Ga2Sr (space group P6/mmm, hexagonal), neutral Sr monovacancy (V_Sr), supercell size: 24 atoms; DFT (r2SCAN); mean outward shift of the defect site's first shell of neighbours -0.008 Å; largest shift of a host atom 0.010 Å
Al3Cu (space group P4/mmm, tetragonal), (110) slab, 5.9 Å thick film; EAM (force field); surface energy 1.13 J/m2
Ag2Pt2Mo3W (space group Pm, monoclinic); DFT (r2SCAN); density of states within about 0.4 eV of the Fermi level 0.766 states/eV per atom
Ga2NAs (space group R3m), Te substituting for As, 25% Te; DFT (PBEsol); lattice constant a 3.646 Å; lattice constant c 18.26 Å; mean distance from the doped site to its 4 nearest neighbours 2.562 Å; change in volume per atom 5.086 %
Cd3SSeTe (space group Cm), (010) surface, 8.7 Å film; HSE06@PBE; ionization potential 6.16 eV
NbRu2Al (space group P4/mmm), neutral Ru-on-Nb antisite, 32-atom cell, from the pure elements; WC (remark: doubtful: it includes the strain energy of another functional's geometry); formation energy 1.50 eV
HgCd2SeTe2 (space group P3m1, trigonal), (11-20) slab, 4.5 Å thick film; DFT-LDA; electron affinity 3.94 eV
HfZrO4 (space group P21/m), (010) surface, 3.6 Å film; HSE06@PBE; calculated smallest direct gap 5.614 eV
TiHfO4 (space group C2/m, monoclinic), (100) slab, 10.1 Å thick film; DFT (PBEsol); mean distance to the nearest neighbour 1.938 Å; distance between the film's outermost nuclei 8.452 Å; shortest distance between two atoms 1.876 Å
nickeline (NiAs) (space group P63/mmc), (11-20) surface, 7.3 Å film; DFT (PBEsol) (remark: doubtful: it includes the strain energy of another functional's geometry); surface energy 1.14 J/m2
MoTaSe4 (space group P-6m2, hexagonal), As-on-Se substitution (As_Se) (next to 3 Mo), substitution level 1/16; DFT (PBE) (remark: doubtful); density of states within about 0.4 eV of the Fermi level 0.486 states/eV per atom
Pt3Co2Fe (space group C2/m, monoclinic), (010) slab, 7.6 Å thick film; DFT (PBE); work function 4.97 eV
AlGaIn4N6 (space group P3m1, trigonal), neutral N monovacancy (V_N) (site 4 of 6), 36-atom supercell, referenced to the pure elements; DFT-LDA; formation energy 2.56 eV
γ-Nb4N3, (100) slab, 10.9 Å thick film; DFT (PBEsol); density of states within about 0.2 eV of the Fermi level 0.463 states/eV per atom
GaInAsBi (space group P3m1), (11-20) surface, 6.5 Å film; DFT (PBEsol); electron affinity 4.12 eV
In3AlS6 (space group R3, rhombohedral), Pb-on-Al substitution (Pb_Al), substitution level 1/4; PBE+D3(BJ) (remark: doubtful: the moment doesn't fit the electron count, so bands are partly filled on this k-mesh); net spin moment of the cell 0.736 μB; largest spin moment on one atom 0.102 μB